| Compound | Symmetry | System | Functional | Remark | Result |
|---|---|---|---|---|---|
| Sr₉Te₂Se | #12 | keeping the Ba₉Te₂Se lattice | r²SCAN | - | mean distance to the nearest neighbour 3.645 Å; mean distance from the Sr site to its first shell of neighbours 4.309 Å |
| Ti3SnC | Pm-3m | - | SG4 | without LO-TO splitting | highest zone-center phonon frequency 641 cm-1 |